formula & symmetry & system & functional & remark & result & experiment \\
\hline
MgScLuO$_4$ & I4mm & - & MS2 & doubtful: it includes the strain energy of another functional's geometry & formation energy -3.0 eV per atom & - \\
tetragonal NiRu & P4/nmm & - & GGA-PBE & - & lattice constant a 2.636 Å; lattice constant c 7.161 Å; density 10.66 g/cm³; mean distance to the nearest neighbour 2.551 Å & - \\
rutile IrO$_{2}$ & - & - & HSEsol & - & calculated band gap 0.0 eV & band gap 0 eV (rutile, metallic, no gap) \\
trigonal ordered Si$_{0.5}$Ge$_{0.5}$ & P$\bar{3}$m1 & (11$\bar{2}$0) biaxial strain, ε = +2.4% & Tersoff (force field) & - & lowest optical phonon at the zone centre (negative if imaginary) 142.7 cm⁻¹ & - \\
orthorhombic CoFe$_{7}$ & Cmmm & - & GGA-PBE & - & magnetic moment 2.3 μB per atom & - \\
hexagonal Cs$_{5}$LiTe$_{3}$ & P$\bar{6}$2m & at 2 GPa & GGA-PBE & - & calculated smallest direct gap 1.323 eV & - \\
rhombohedral O$_{6}$PbSc$_{2}$Sn & R3 & - & GGA-PBE & - & calculated smallest direct gap 2.330 eV & - \\
tetragonal O$_{6}$Pb$_{2}$RuTi & P4/mmm & - & SevenNet-0 (machine-learned potential) & - & shear modulus (Hill average) 66.25 GPa; Young's modulus (Hill average) 175.8 GPa; elastic constant C11 264.0 GPa; elastic constant C12 131.7 GPa; elastic constant C13 124.1 GPa; elastic constant C33 237.6 GPa & - \\